First-principles data

In$_{2}$Al$_{3}$Sb$_{5}$(11-20) [No. 160], 9.0 Å film | HSE06+D3(BJ)-ATM | theoretical minimum direct band gap 1.681 eV
Rb$_{2}$FBr [No. 127] | HSE06@PBE | theoretical band gap E$_{g}$ 4.68 eV